Simulation summary

Compound	Space group	System	Theory	Remark	C_Q(⁶⁹Ga) [MHz]	Quadrupole asymmetry parameter	net spin within the atom's Voronoi cell [electrons]	Integrated s spin density inside the atomic PAW sphere [electrons]	l = 1 component of the spin population in the atom's PAW sphere [electrons]
wurtzite GaN	P6₃mc	N-on-Ga antisite, charge -2, spin 1, about C1 symmetry, nucleus: Ga with 4 N at 1.93 to 1.96 Å, 5.55 Å from the atom with the most spin	hybrid DFT (HSE06)	the state is in doubt; the ground state is unsure	-4.78	0.72	0.003	0.001	0.001